r2SCAN meta-GGA run on (11-21)-oriented RuZrSi surface in P-62m, top layer 2 Si, then 2 Zr finished: work function φ = 4.2 eV
r2SCAN meta-GGA run on (111)-oriented tetracobalt nitride surface in Pm-3m, top layer a half layer of N, then 4 Co finished: work function φ = 5.3 eV
HSE06 hybrid DFT run on (110)-oriented CrAlMgO4 spinel surface in Imma, top layer a half layer of Mg, then AlCrO4, from the bulk band edges finished: IP = 6.3 eV
r2SCAN with HSE06 band edges run on clinobarylite (Be2BaSi2O7), oxygen self-interstitial (O(i)) finished: unpaired-spin count for q = +2 = 0.00, unpaired-spin count for q = +1 = 1, unpaired-spin count for q = 0 = 0.00, unpaired-spin count for q = -1 = 1, unpaired-spin count for q = -2 = 0.00